[harmonic transition-state theory on r²SCAN+rVV10//rev-vdW-DF2] dissociation HCHO* → CH2* + O* on the Mo(110) surface precovered with 1.1 toluene molecules per nm², 1.75 nm² cell (remark: the same calculation in rev-vdW-DF2 missed its lab check on clean surfaces' barriers): log10(k_f/s⁻¹) at 200 °C = 8.7, log10(k_f/s⁻¹) at 300 °C = 9.5, log10(k_f/s⁻¹) at 400 °C = 10.1, log10 of the site-normalized backward rate constant in s⁻¹ at unit coverages, 300 °C = -6.1
[harmonic transition-state theory on rev-vdW-DF2] the reaction RhCl(CO)2* → RhCl(CO)* + CO* on Rh(211) precovered with 11.2 H per nm², 1.07 nm² cell (remark: this method missed its lab check on clean surfaces' barriers; the barrier may be too high, as the path starts above the reactants' lowest state; may be too fast, as any rise to the separated fragments isn't counted): log10(k_f/s⁻¹) at 200 °C = 9.6, log10(k_f/s⁻¹) at 300 °C = 10.1, log10(k_f/s⁻¹) at 400 °C = 10.5
[harmonic transition-state theory on rev-vdW-DF2] CH3CH2I* dissociation to C2H5* and I* on the Ru(0001) surface at a Cp precoverage of 1.9 nm⁻², 1.59 nm² cell (remark: this method missed its lab check on clean surfaces' barriers; further bonds break past the saddle): log10(k_f/s⁻¹) at 200 °C = 12.4, log10(k_f/s⁻¹) at 300 °C = 12.5, log10(k_f/s⁻¹) at 400 °C = 12.6, log10 of the site-normalized backward rate constant in s⁻¹ at unit coverages, 300 °C = 0.5
[harmonic transition-state theory on r²SCAN+rVV10//rev-vdW-DF2] the reaction Ir(EtCp)(cod)* → Ir(cyclo[CCH2CH2CHCHCH2CH2CH])(EtCp)* + H* on Ir(111) precovered with 3.7 CO per nm², 1.61 nm² cell, cod: 1,5-cyclooctadiene (remark: the same calculation in rev-vdW-DF2 missed its lab check on clean surfaces' barriers; may be too fast, as any rise to the separated fragments isn't counted): log10(k_f/s⁻¹) at 200 °C = 9.2, log10(k_f/s⁻¹) at 300 °C = 9.9, log10(k_f/s⁻¹) at 400 °C = 10.4
[harmonic transition-state theory on r²SCAN+rVV10//rev-vdW-DF2] Al(CH3)ClF(ads) → Al(CH3)Cl(ads) + F(ads) on Al-terminated D023-ZrAl3(110) (remark: the same calculation in rev-vdW-DF2 missed its lab check on barriers): log10(k_f/s⁻¹) at 200 °C = 7.0, log10(k_f/s⁻¹) at 300 °C = 8.1, log10(k_f/s⁻¹) at 400 °C = 8.8, log10 of the site-normalized backward rate constant in s⁻¹ at unit coverages, 300 °C = 10.3, log10 of the reaction probability per gas-surface collision at 300 °C = 0.0
[harmonic transition-state theory on optB88-vdW//rev-vdW-DF2] the reaction Ru(cyclo[CCHCHCHCHCH])* → Ru* + cyclo[CCHCHCHCHCH]* on Al/Ru-terminated RuAl(110) (remark: the same calculation in rev-vdW-DF2 missed its lab check on barriers; an adsorbate's ring lies on the surface, and has nearly left its metal; the saddle has no imaginary mode on a rigid slab): log10(k_f/s⁻¹) at 200 °C = -1.9, log10(k_f/s⁻¹) at 300 °C = 0.7, log10(k_f/s⁻¹) at 400 °C = 2.5